formula & space group & case & theory & remark & result \\
\hline
tetragonal STO & I4/mcm, #140 & Cu$_{Ti}$, μ$_{tot}$(q = +2) = 1 μB, μ$_{tot}$(q = +1) = 0 μB & HSE06 & depends on the cell's size; may include a distortion of the host itself & mass-weighted displacement ΔQ between charge states +2 and +1 3.04 amu^½ Å; maximum atomic displacement between charge states +2 and +1 0.27 angstrom \\
amorphous Al2O3 on amorphous InGa3Zn2O8 & - & Al atom (bonded to 4 O at 1.76 to 1.88 Å and 1 N at 1.98 Å; bonded to the added N; 3.2 Å into the amorphous Al2O3 from the interface) at an O vacancy with added N (charge +5; 5.0 Å into the amorphous Al2O3 from the interface) in a stack & HSE06 & one small model of the interface; includes a wider rearrangement of the stack; atoms move off their sites & ground-state Al partial charge from intrinsic atomic orbitals 1.26 e \\
CHCOH/Ir(100) & - & - & detailed balance with unit sticking on r²SCAN+rVV10//rev-vdW-DF2 & the same calculation in rev-vdW-DF2 missed its lab check on binding energies & log10 k$_{des}$(200 °C) in s⁻¹ -31.7; log10 k$_{des}$(300 °C) in s⁻¹ -23.0; log10 k$_{des}$(400 °C) in s⁻¹ -16.9 \\
ZrO2 & P42/nmc & Si on Zr's site & HSE06 & this charge state isn't settled & nearest-neighbour Si–O distance, charge state -2 1.63 angstrom; off-center displacement of Si (charge state -2) 0.71 angstrom \\
β-Ga$_2$O$_3$(010), hydroxylated, terminal OH 5.8 nm⁻², bridging OH 5.8 nm⁻² & - & reaction O-SnCl3* + H2O → O-SnCl2(OH)* + HCl (co-reactant's ligand exchange; following O-H* + SnCl4 → O-SnCl3* + HCl; the grafted Sn is bonded to one O and two OH of the surface), A = 1.37 nm² per surface cell & r²SCAN+rVV10 & the saddle covers only part of the step & QTAIM (Bader) charge of the reacting Sn atom at the transition state 2.43 e; QTAIM (Bader) charge of the reacting Cl atom at the transition state -0.73 e; QTAIM (Bader) charge of the reacting O atom at the transition state -1.20 e; QTAIM (Bader) charge of the reacting H atom at the transition state 0.63 e \\
α-Ga$_2$O$_3$ (R-3c) doped with Ce on 3.12% of the Ga sites (1.3×10²¹ cm⁻³) & - & periodic neutral impurities, r2SCAN lattice of the undoped host, spin-orbit coupling neglected & r2SCAN & not checked against measurements; dopant states pin the Fermi level, so the carrier count is an estimate; the valence band edge is ill-defined & mean energy of the second-lowest minority-spin Ce f level in the conduction band (above the valence band edge) 6.71 eV; bottom of the second-lowest minority-spin Ce f level in the conduction band (above the valence band edge) 6.5 eV; top of the second-lowest minority-spin Ce f level in the conduction band (above the valence band edge) 6.88 eV; filling of the second-lowest minority-spin Ce f level in the conduction band 0.0 %; share on Ce of the second-lowest minority-spin Ce f level in the conduction band 62 % \\
aluminum nitride (AlN) & - & Ca$_{Al}$–Ge$_{Al}$ complex, charge +1, spin 1/2, about C1 symmetry, nucleus: N with 4 Al at 1.86 to 1.91 Å, 2.79 Å from the atom with the most spin & r²SCAN on HSE06 geometries & in a test radical the isotropic part was over 25% off the all-electron value & ¹⁴N isotropic hyperfine coupling constant 4.66 MHz; ¹⁴N dipolar HFCC A$_{dip}$ (A∥ = A$_{iso}$ + 2A_dip) 3.53 MHz \\
SiCl adsorbate on the silicon-terminated (111) face of NiSi$_2$ already covered by 15.6 additional silicon atoms per square nanometer & - & in-plane cell area 1.15 nm² & optB88-vdW//rev-vdW-DF2 & the same calculation in rev-vdW-DF2 missed its lab check on clean surfaces; the surface itself rearranges & formation energy taking SiH$_4$(g), HCl(g) and H$_2$(g) as reference states -0.76 eV; adsorption energy difference from the bare surface (positive if weaker) 0.09 eV \\